Simulation summary

With HSE06 ΔSCF on r²SCAN+rVV10 geometries, we obtain for a surface Zr atom (bonded to 7 O, and to O of the adsorbate; 1.7 Å below the adsorbate-free surface's top heavy atom) beside intact adsorbed Si(nPr)(OMe)3 on ZrO₂(-111) (monoclinic, hydroxylated, bridging OH at 4.5 nm⁻²) (adsorption density 0.75 nm⁻²) (remark: its lab check passed, but had no case like this; its calibration, in a metal, may not carry over; a bond of the surface opens; less sure for a transition metal in a compound) a Zr 3d5/2 binding energy (referenced to the vacuum level of the adsorbate-free surface, calibrated to one measured line) of 186.47 eV.